First-principles data

[r2SCAN meta-GGA] K2O4U in I4/mmm, #139, Pu_{U}, 1 out of 5 (remark: doubtful): theoretical maximum bandgap in the neighbourhood of the Fermi energy = 0.854 eV
[HSE06 hybrid DFT] Ca3EuBi2Sb4 in Cm: net spin moment = 0.7 Bohr magnetons per atom
[optB88-vdW] ordered PtS1.5Se0.5 in P3m1, #156, neutral V_{Pt} (site 2 of 4), 36-atom host supercell, chemical potentials taken from the elemental phases (remark: doubtful: it includes the strain energy of another functional's geometry): formation enthalpy = 3.1 eV
[r2SCAN meta-GGA] AsCsH2(010) surface in Cm, #8, thickness t = 8.9 Å: VBM depth below vacuum = 3.4 eV